DFT results

At the DFT (r2SCAN) level, orthorhombic Al1 Ba1 Ga1 Se4 (Ama2) (uniaxial strain ∥ [001]: +3%) shows a mean atomic volume of 29.8 Å³ per atom. According to HSE12s, paramontroseite vanadium(IV) oxide ((010) biaxial strain, ε = +1.2%) has a net spin moment of 0.33 μ_B/atom. According to PBEsol+D3, monoclinic Au1 Cl2 I1 Na1 Rb3 (Pm) (applied [100]–[010] shear of +1.5%) has a computed smallest valence-to-conduction band gap at the same k-point of 3.023 eV. According to hybrid DFT (HSE06), Hf2ZrTi3N6 (C2/m) (+0.8% uniaxial strain along [100]) has a mean atomic volume of 10.6 Å³ per atom.